First-principles data

ordered Hf₀.₂₅Zr₀.₇₅N (#65) | PET-MAD-S 1.6 (machine-learned potential) | heat of formation: -1.97 eV/atom
MgZn₅O₆ (#157), substitutional F on the O site (site 2 of 3), 1 in 18 | SevenNet-0 (machine-learned potential) | substitution energy: 0.11 eV
GaAl₂N₃ (#164), neutral Al-on-N antisite defect (next to 6 Al), 24-atom cell, from the pure elements | DFT-PBEsol | formation energy: 14.38 eV
CoSn2, (101) film, about 8 Å thick, with Si for the outermost Sn | DFT (LDA) | work function: 4.77 eV